Calculated properties

Within rigid-ion Morse (force field), MgZnO2 (space group Cm) (Cm order with 50% unlike pairs) is found to have a relative energy taking the Cm atomic ordering with 56% unlike-species pairs as zero of 0.289 meV atom⁻¹. Within PBE, ordered In0.5Ga0.5As (space group #8) (remark: doubtful: it includes the strain energy of another functional's geometry) is found to have a relative energy taking the Cm atomic ordering with 56% unlike-species pairs as zero of 10.19 meV atom⁻¹.